When P_O in monoclinic ZrO2 in P21/c (4e Wyckoff site with mixed coordination by zirconium (3) and oxygen (1), ⟨d⟩ = 2.21 Å over all neighbours) is calculated with HSE06, the minimum P–Zr interatomic distance in charge state -1 is 2.42 Å and the magnitude of the P displacement from its lattice site for defect charge -1 is 0.94 Å.